Computed values

PdNiCuSi (I-4m2), on the lattice of PdNiCuGa | DFT (r2SCAN) | mean distance to the nearest neighbour 2.566 Å | mean distance from the Si site to its 12 nearest neighbours 2.618 Å
KNaS (Pnma, orthorhombic) | PET-OMAD-S (machine-learned potential) (remark: without LO-TO splitting) | highest zone-center phonon 332 cm⁻¹
Ni5PdCu2 (I4/mmm) | HSE12s | theoretical band gap 0.0 eV
HfAu4Al3 (P4/mmm) | DFT (PBEsol) | bulk modulus 145 GPa
cubic barium tin oxide | DFT (r2SCAN) | density 7.159 g/cm³ | mean distance to the nearest neighbour 2.237 Å | lattice constant a 4.131 Å | mean distance from the Sn site to its 6 nearest neighbours 2.066 Å; vs lab value: density = 7.24 g/cm³, a = 4.101 Å (cubic perovskite, powder, X-ray diffraction)
Zr₂InSn (P4/mmm, tetragonal) | WC | theoretical band gap 0.0 eV
F (C2/m), at 4.5 GPa | rVV10 | volume 11 Å³ per atom
ScRuCo₂C (P4/mmm, tetragonal) | hybrid DFT (HSE06) (remark: doubtful) | bulk modulus 175 GPa
MnCoZn₄ (P4/mmm, tetragonal), [100] axis strained uniaxially by -2% | PBEsol+DMFT | largest lasting moment of a d shell in the paramagnet 2.754 μB | largest instantaneous moment of a d shell 3.076 μB
CdMgZnSSe₂ (Cc, monoclinic), [010] axis strained uniaxially by +0.75% | MACE-MPA-0 (machine-learned potential) | volume 26 Å³ per atom
TlScF6 (R-3), at 20 GPa | DFT (PBEsol) | theoretical band gap 4.0 eV
Na2TlAsSe4 (I-42m) | DFT (PBEsol) | electron effective mass 0.87 electron masses
RuCuAl₂ (Cmmm, orthorhombic) | MACE-MPA-0 (machine-learned potential) | bulk modulus 170 GPa
In₂AlSb₃ (C222₁, orthorhombic) | DFT (r2SCAN) | density 5.197 g/cm³ | mean distance to the nearest neighbour 2.733 Å | lattice constant a 6.428 Å | lattice constant b 19.25 Å | lattice constant c 6.423 Å | mean distance from the Sb site to its 4 nearest neighbours 2.783 Å
ZrTiNi₂Ge₄ (P4mm, tetragonal) | HISS (remark: without LO-TO splitting) | highest zone-center phonon 282 cm⁻¹
Y₄CuZn (P4/mmm, tetragonal) | DFT (r2SCAN) | lowest optical phonon at the zone centre (negative if imaginary) 55.26 cm⁻¹
Li2ZnSiSe2S2 (C2) | DSH | theoretical band gap 4.6 eV
HfTi2VN4 (P3m1) | hybrid DFT (HSE06) (remark: doubtful: it includes the strain energy of another functional's geometry) | formation energy -1.5 eV per atom
Pt₂Cu₃ (R-3m, rhombohedral), (0001) biaxial strain, ε = -1.2% | DFT (PBEsol) | volume 13 Å³ per atom
LuWO4 (P2/c), at 20 GPa | DFT (PBEsol) | lowest optical phonon at the zone centre (negative if imaginary) 100.5 cm⁻¹
Mg₄AgCu (I422, tetragonal) | DFT (PBEsol) | volume 19 Å³ per atom
Sr5AsP7 (Cm) | DFT (r2SCAN) | volume 26 Å³ per atom
ZrTi₂TaGe₂ (P4mm, tetragonal) | AM05 | density of states within about 0.2 eV of the Fermi level 0.702 states/eV per atom
TiMnRhPb (F-43m, cubic) | DFT (PBEsol) | bulk modulus 189 GPa
Rb₂SrOsO₆ (Fm-3m, cubic) | DD-RSH-CAM | theoretical smallest direct gap 2.886 eV
Pd₂Al (Cmc2₁, orthorhombic) | DFT (r2SCAN) | density of states within about 0.2 eV of the Fermi level 0.296 states/eV per atom
Au₃PSSe₃ (Cm, monoclinic) | TASK | theoretical smallest direct gap 0.696 eV
HfPdIn (P6₃/mmc, hexagonal) | hybrid DFT (HSE06) | density of states within about 0.2 eV of the Fermi level 0.460 states/eV per atom
AgIrS2 (P-3m1), on the lattice of NaIrS2 | HISS | theoretical band gap 2.0 eV
NaBaLaCl₆ (P3, trigonal) | MACE-MPA-0 (machine-learned potential) | shear modulus (Hill average) 15.47 GPa | Young's modulus (Hill average) 40.12 GPa | elastic constant C11 50.39 GPa | elastic constant C12 22.94 GPa | elastic constant C13 24.65 GPa | elastic constant C33 51.09 GPa
ReRhCoSi (F-43m, cubic), at the lattice parameters of MnRhCoSi | hybrid DFT (HSE06) | density of states within about 0.2 eV of the Fermi level 0.248 states/eV per atom | spin polarisation near the Fermi level 65.13 % | largest spin moment on one atom 1.983 μB
BP (P-6m2), -3% uniaxial strain along [1-100], other dimensions held | r²SCAN+rVV10 | lowest optical phonon at the zone centre (negative if imaginary) 38.68 cm⁻¹